First-principles data

AuTlBr₄ (space group C2/m), -1.5% equibiaxial strain in (010) / r2SCAN+rVV10 / maximum first-shell Au–neighbour separation r_max: 2.451 Å / (010) out-of-plane strain: 0.876 %
ZrAuCl₆ (space group P1̄), -2% equibiaxial strain in (010) / r2SCAN+D3(BJ) / maximum first-shell Au–neighbour separation r_max: 2.431 Å / (010) out-of-plane strain: 1.822 %
PdNiAuIn (space group Pmmm), -2% equibiaxial strain in (001) / DFT (r2SCAN) / maximum first-shell Au–neighbour separation r_max: 2.873 Å / (001) out-of-plane strain: 2.256 %
Zr₃CuAu₂Ga₃Sn₃ (space group P1̄), -3% equibiaxial strain in (010) / DFT (r2SCAN) / maximum first-shell Au–neighbour separation r_max: 3.140 Å / (010) out-of-plane strain: 3.805 %
AgAuBr₂Cl₂ (space group P1̄) / r2SCAN+D3(BJ) / maximum first-shell Au–neighbour separation r_max: 2.459 Å
Cu₃Au₂Sn (space group C2/m) / DFT (r2SCAN) / maximum first-shell Au–neighbour separation r_max: 3.126 Å
Au₃Cu₅ (space group Cmmm), under 6 GPa / DFT (r2SCAN) / maximum first-shell Au–neighbour separation r_max: 2.772 Å / volume strain εV: -3.374 %
Cs₂AuAs (space group Cmcm), +1.5% equibiaxial strain in (001) / DFT (r2SCAN) / maximum first-shell Au–neighbour separation r_max: 2.505 Å / (001) out-of-plane strain: -1.508 %
η-AuSn₄ (space group Ccce), under uniaxial strain of -1.6% in the [001] direction / DFT (r2SCAN) / maximum first-shell Au–neighbour separation r_max: 2.893 Å / avg. transverse strain εT: 0.561 %
Au₂AgNiIn₂ (space group C2), +2% equibiaxial strain in (010) / DFT (r2SCAN) / maximum first-shell Au–neighbour separation r_max: 3.106 Å / (010) out-of-plane strain: -2.433 %
NbAu₅ (space group Cmmm), under uniaxial strain of -2.4% in the [001] direction / DFT (r2SCAN) / maximum first-shell Au–neighbour separation r_max: 3.061 Å / avg. transverse strain εT: 1.119 %
Rb₂AuCl (space group Cmcm) / hybrid DFT (HSE06) / maximum first-shell Au–neighbour separation r_max: 3.009 Å
BaPtAu4 (space group Cmmm) / DFT (r2SCAN) / maximum first-shell Au–neighbour separation r_max: 3.420 Å
Cs₃KAu₂AsP (space group Pm), -1% equibiaxial strain in (001) / DFT (r2SCAN) / maximum first-shell Au–neighbour separation r_max: 2.510 Å / (001) out-of-plane strain: 1.323 %
AgAu₂TeSe₃I (space group Cm), under uniaxial strain of +1.5% in the [001] direction / DFT (r2SCAN) / maximum first-shell Au–neighbour separation r_max: 3.372 Å / avg. transverse strain εT: -0.536 %
TaAu5 (space group C2/m), at 12 GPa / DFT (r2SCAN) / maximum first-shell Au–neighbour separation r_max: 3.026 Å / volume strain εV: -6.232 %